Cu(100), with half a layer of Cl in fourfold hollows (c(2×2)), recoil ejection of Cu from the surface, kick along the outward normal to the Cu atom, which has 8 Cu-Cu and 2 Cu-Cl bonds to the surface and lies 1.66 Å below the highest atom, 1.01 nm² cell at 0 K; PBEsol on r²SCAN geometries (remark: the same calculation in r2SCAN missed its lab check on differences between elements' cohesive energies); frozen-atom removal energy (to take neutral Cu far away with every atom frozen) 4.43 eV
initially bare MgO(100), with O replaced by 2 F at 2.8 per nm², recoil ejection of MgF4 from the surface, kick along the outward normal to the group MgF4 as a whole with ligands that it shared with its neighbours, which has 4 F-Mg bonds to the surface and whose Mg is outermost, 1.41 nm² cell at 0 K; DFT (r2SCAN) (remark: not checked against measurements); frozen-atom removal energy (to take neutral MgF4 far away with every atom frozen) 16.51 eV
initially adsorbate-free Mo(110) slab with S added at an areal density of 3.6 nm⁻², recoil ejection of Mo from the surface, kick along the outward normal to the Mo atom, which has 10 Mo-Mo and 1 Mo-S bonds to the surface and lies 1.68 Å below the highest atom, 0.84 nm² cell at 0 K; PBEsol on r²SCAN geometries (remark: the same calculation in r2SCAN missed its lab check on differences between elements' cohesive energies); frozen-atom removal energy (to take neutral Mo far away with every atom frozen) 9.07 eV
dimerized Si(100) (2×1) precovered with one H per dimer atom and loaded with an additional 5.1 HF per nm², recoil ejection of H from the surface, kick along the outward normal to the H atom, which has 1 H-Si bond to the surface and is outermost, 1.18 nm² cell at 0 K; PBEsol on r²SCAN geometries (remark: the same calculation in r2SCAN missed its lab check on differences between elements' cohesive energies); frozen-atom removal energy (to take neutral H far away with every atom frozen) 3.87 eV
restructured form of amorphous Al₂O₃ with OH, subsequently with OH swapped for Br at 0.9/nm², recoil ejection of Br from the surface, kick along the outward normal to the Br atom, which has 1 Br-Al bond to the surface and lies 0.55 Å below the highest atom, 1.11 nm² cell at 0 K; HSE06 on r²SCAN geometries (remark: not checked against measurements; a learned potential made the glass); frozen-atom removal energy (to take neutral Br far away with every atom frozen) 4.92 eV
bixbyite In₂O₃(111) fluorinated with 3.4 bridging F per nm², recoil ejection of F from the surface, kick along the outward normal to the F atom, which has 2 F-In bonds to the surface and is outermost, 1.78 nm² cell at 0 K; DFT (r2SCAN) (remark: not checked against measurements); frozen-atom removal energy (to take neutral F far away with every atom frozen) 5.19 eV
initially adsorbate-free Al(111) slab with F added at an areal density of 3.6 nm⁻², recoil ejection of F from the surface, kick along the outward normal to the F atom, which has 1 F-Al bond to the surface and is outermost, 0.83 nm² cell at 0 K; DFT (r2SCAN) (remark: this method missed its lab check on differences between elements' cohesive energies); frozen-atom removal energy (to take neutral F far away with every atom frozen) 6.55 eV
bare amorphous HfO₂ plus 7.5 HCl/nm², recoil ejection of HfCl4 from the surface, kick along the outward normal to the group HfCl4 as a whole with ligands that it shared with its neighbours, which has 2 Hf-Cl and 2 Cl-Hf bonds to the surface and whose Hf lies 2.09 Å below the highest atom, 1.19 nm² cell at 0 K; DFT (r2SCAN) (remark: not checked against measurements; a learned potential made the glass); frozen-atom removal energy (to take neutral HfCl4 far away with every atom frozen) 4.60 eV
clean Ru(101̄0), recoil ejection of Ru from the surface, kick along the outward normal to the Ru atom, which has 8 Ru-Ru bonds to the surface and is outermost, 0.92 nm² cell at 0 K; RPBE on r²SCAN geometries (remark: the same calculation in r2SCAN missed its lab check on differences between elements' cohesive energies); frozen-atom removal energy (to take neutral Ru far away with every atom frozen) 7.13 eV
α-cristobalite SiO2(101) with 4.9 Cl per nm², recoil ejection of SiCl from the surface, kick along the outward normal to the group SiCl as a whole, which has 3 Si-O bonds to the surface and whose Si lies 1.88 Å below the highest atom, 1.63 nm² cell at 0 K; r²SCAN+rVV10 on r²SCAN geometries (remark: not checked against measurements); frozen-atom removal energy (to take neutral SiCl far away with every atom frozen) 16.02 eV
(1̄11) surface of monoclinic ZrO₂, originally clean, then F-substituted (O replaced by 2 F, 0.8 per nm²), recoil ejection of ZrF from the surface, kick along the outward normal to the group ZrF as a whole with ligands that it shared with its neighbours, which has 5 Zr-O, 1 Zr-F and 1 F-Zr bonds to the surface and whose Zr lies 1.15 Å below the highest atom, 1.33 nm² cell at 0 K; HSE06 on r²SCAN geometries (remark: not checked against measurements); frozen-atom removal energy (to take neutral ZrF far away with every atom frozen) 21.09 eV
bare amorphous InGaZnO₄ plus 6.0 HBr/nm², recoil ejection of Br from the surface, kick along the outward normal to the Br atom, which has 1 Br-Zn bond to the surface and is outermost, 1.16 nm² cell at 0 K; PBEsol on r²SCAN geometries (remark: not checked against measurements; a learned potential made the glass); frozen-atom removal energy (to take neutral Br far away with every atom frozen) 3.91 eV
initially clean asymmetric-dimer Ge(100)-p(2×2) with F added to a coverage of 4.7 × 10¹⁴ atoms/cm², recoil ejection of F from the surface, kick along the outward normal to the F atom, which has 1 F-Ge bond to the surface and is outermost, 1.28 nm² cell at 0 K; r²SCAN+rVV10 on r²SCAN geometries (remark: the same calculation in r2SCAN missed its lab check on differences between elements' cohesive energies); frozen-atom removal energy (to take neutral F far away with every atom frozen) 4.73 eV
adsorbate-free ZrN(100), recoil ejection of Zr from the surface, kick along the outward normal to the Zr atom, which has 5 Zr-N bonds to the surface and lies 0.14 Å below the highest atom, 0.84 nm² cell at 0 K; PBEsol on r²SCAN geometries (remark: not checked against measurements; the free atom's calculated spin isn't the real one's); frozen-atom removal energy (to take neutral Zr far away with every atom frozen) 11.31 eV
adsorbate-free In₀.₅Ga₀.₅As(110), recoil ejection of Ga from the surface, kick 50° from the outward normal at a random open azimuth to the Ga atom, which has 3 Ga-As bonds to the surface and lies 0.84 Å below the highest atom, 1.46 nm² cell at 0 K; DFT (r2SCAN) (remark: not checked against measurements); frozen-atom removal energy (to take neutral Ga far away with every atom frozen) 5.85 eV
initially bare TiN(100), with N replaced by 3 F at 2.8 per nm², recoil ejection of Ti from the surface, kick along the outward normal to the Ti atom, which has 1 Ti-N and 4 Ti-F bonds to the surface and lies 0.20 Å below the highest atom, 0.71 nm² cell at 0 K; PBEsol on r²SCAN geometries (remark: not checked against measurements; the free atom's calculated spin isn't the real one's); frozen-atom removal energy (to take neutral Ti far away with every atom frozen) 11.85 eV
InP(100)-(2×2), ending in P dimers with one H each, recoil ejection of H from the surface, kick along the outward normal to the H atom, which has 1 H-P bond to the surface and is outermost, 1.39 nm² cell at 0 K; HSE06 on r²SCAN geometries (remark: not checked against measurements); frozen-atom removal energy (to take neutral H far away with every atom frozen) 3.39 eV
GaN(0001), with three F for every four top Ga atoms, recoil ejection of N from the surface, kick along the outward normal to the N atom, which has 4 N-Ga bonds to the surface and lies 2.34 Å below the highest atom, 1.05 nm² cell at 0 K; PBEsol on r²SCAN geometries (remark: not checked against measurements); frozen-atom removal energy (to take neutral N far away with every atom frozen) 9.02 eV
Si0.5Ge0.5(100)-(2×1), with one H on each dimer atom, then modified (H replaced by Cl: 6.5 per nm²), recoil ejection of SiCl from the surface, kick along the outward normal to the group SiCl as a whole, which has 3 Si-Ge bonds to the surface and whose Si lies 2.03 Å below the highest atom, 1.22 nm² cell at 0 K; r²SCAN+rVV10 on r²SCAN geometries (remark: not checked against measurements); frozen-atom removal energy (to take neutral SiCl far away with every atom frozen) 5.88 eV
chlorine-modified wurtzite ZnO(101̄0) (formerly bare, O substituted by 2 Cl, 0.7 per nm²), recoil ejection of ZnCl from the surface, kick along the outward normal to the group ZnCl as a whole with ligands that it shared with its neighbours, which has 2 Zn-O, 1 Zn-Cl and 1 Cl-Zn bonds to the surface and whose Zn lies 1.71 Å below the highest atom, 1.34 nm² cell at 0 K; HSE06 on r²SCAN geometries (remark: not checked against measurements); frozen-atom removal energy (to take neutral ZnCl far away with every atom frozen) 6.18 eV
initially bare cubic TaN(100), then modified (added F: 5.2 per nm²), recoil ejection of F from the surface, kick along the outward normal to the F atom, which has 1 F-Ta bond to the surface and is outermost, 0.77 nm² cell at 0 K; PBEsol on r²SCAN geometries (remark: not checked against measurements); frozen-atom removal energy (to take neutral F far away with every atom frozen) 6.18 eV
AlN(0001), with NH2 on three in four of the top Al atoms and NH3 on the rest, recoil ejection of Al(NH2) from the surface, kick along the outward normal to the group Al(NH2) as a whole, which has 3 Al-N bonds to the surface and whose Al lies 2.42 Å below the highest atom, 1.00 nm² cell at 0 K; PBEsol on r²SCAN geometries (remark: not checked against measurements); frozen-atom removal energy (to take neutral Al(NH2) far away with every atom frozen) 9.66 eV